First-principles data

Within VASP (PBEsol with hybrid band edges), Cu2O, doped with 10^20.7 cm⁻³ Li, grown at 1100 °C with anion share 0.75 is found to have a solid solubility as log10(atoms/cm³) of 21.24.